Simulation summary

| Formula | Symmetry | Functional | Result |
|---|---|---|---|
| Mg-Ta-Ir compound MgTaIr2 | Fm-3m, cubic | TASK | DOS within ~0.2 eV of EF 0.807 states/eV per atom; average Fermi velocity 3.757 10⁵ m/s |
| titanium tin carbide (TiSn3C4) | R3m, rhombohedral | SCAN+rVV10 | orientationally averaged effective hole mass (harmonic average) 0.439 mₑ |